1. (101)-oriented alpha-cristobalite SiO₂ with a silanol number of 4.9 OH/nm2 (all single silanols), reaction Ga-O-H* + GaMe3 → Ga-O-GaMe2* + CH4 (next cycle's ligand exchange; following O-H* + GaMe3 → O-GaMe2* + CH4 and then O-GaMe2* + H2O → O-GaMe(OH)* + CH4 and then O-GaMe(OH)* + H2O → O-Ga(OH)2* + CH4; the grafted Ga is bonded to one O and one OH of the surface), in-plane supercell area of 1.63 nm²: HSE06-D3(BJ)//r2SCAN+rVV10 (remark: the starting surface has a lower form) lowest unoccupied level of the slab (after the step, with any gaseous product gone, relative to vacuum) -1.39 eV
2. β-Si3N4(0001) with 6.0 NH2 and 6.0 NH per nm², reaction N-H* + YCp3 → N-Y(C5H5)2* + CpH (first ligand exchange), 1.50 nm² cell: HSE06-D3(BJ)//r2SCAN+rVV10 lowest unoccupied level of the slab (after the step, with any gaseous product gone, relative to vacuum) -1.52 eV